Computed values

Crystal  Space group  Case  Method  Remark  Result
MgVO3  Cmcm  substitutional gallium impurity at the vanadium site (Ga_{V}), 1 out of 6  BEEF-vdW  doubtful: it includes the strain energy of another functional's geometry  substitution energy 2.57 eV
ScAlGa2Nb4O16  P1  -  GGA-PBEsol  -  mixing energy relative to ScGaNb2O8 and AlGaNb2O8 in the P-1 structure 4.845 meV atom⁻¹
SrPdPt2O6  Cmmm  -  GGA-PBEsol  -  average DOS within approximately ±0.4 eV of the Fermi level 0.198 states/eV per atom
IrF3(11-20) slab  R-3c  12.4 Å thin film  r²SCAN  -  EA 6.38 eV